the reaction (CH3)3CNH2* → CH3C(CH2)(CH3)NH2* + H* on Ir(111) precovered with 6.8 Cl per nm², 1.03 nm² cell
functional: rev-vdW-DF2
remark: this method missed its lab check on clean surfaces' barriers
activation barrier from the adsorbed reactant: 0.63 eV
energy of the transition state less that on the clean surface, both relative to the gas: 0.16 eV

P-for-Ru substitution at the CSL interface of RuAl(110) and TiN(111) (Ti-terminated), area per solute 1.64 nm², supercell with 13:21 surface cells, rotation angle 11.3°, in-plane strains in TiN of 1.7% and -1.2%
functional: PBEsol
remark: not checked against measurements; an idealized interface, with no sites tried inside the TiN; a lower, rearranged form isn't counted
segregation energy from a substitutional site in bulk RuAl (negative if bound) (most stable site): -0.77 eV